Simulation summary

hafnon (hafnium(IV) silicate), nickel atom occupying a hafnium lattice site, spin-1 center in the 0 charge state, symmetry close to C1 by r2SCAN on HSE06 geometries → total net spin on hafnium atoms 0.01 electrons, total net spin on nickel atoms 1.73 electrons, total net spin on oxygen atoms 0.25 electrons, total net spin on silicon atoms 0.01 electrons
monoclinic HfO2 (space group P21/c), Rh on Hf's site, charge 0, spin 1/2, about C1 symmetry by r2SCAN on HSE06 geometries → total net spin on hafnium atoms 0.01 electrons, total net spin on oxygen atoms 0.29 electrons, total net spin on rhodium atoms 0.70 electrons